Within ωB97M-V/SMD//B3LYP-D4, the aqueous cleavage of the Si-Si bond of Si(OH)3-SiF3 (a cluster model of silicon) by F⁻ (3 further explicit waters, etchant at 1 mol/L, associative path) (remark: this method missed its lab check) is found to have a G(product complex) − G(separated reactants) at 25 °C of -94.3 kJ/mol.